Computed values

Crystal & Method & Remark & Segregation energy from its most stable site in bulk Rh (negative if bound) [eV] \\
\hline
F diffusion along the Σ3(112)[1$\bar{1}$0] symmetric tilt GB in fcc Rh & PBEsol & the same calculation in r2SCAN missed its lab check & -1.03 \\